DFT results

crystal  space group  case  theory  S (900 K, doping 1e+18 cm⁻³) [uV/K]  S (900 K, doping 1e+19 cm⁻³) [uV/K]  S (900 K, doping 1e+20 cm⁻³) [uV/K]  S (900 K, doping 1e+21 cm⁻³) [uV/K]
trigonal Rb3Sb2Br9  #164  electrons  HSE06 with spin–orbit coupling  -668  -470  -272  -78
tetragonal Ba3BN3  #123  electrons  HSE06 with spin–orbit coupling  -568  -373  -193  -106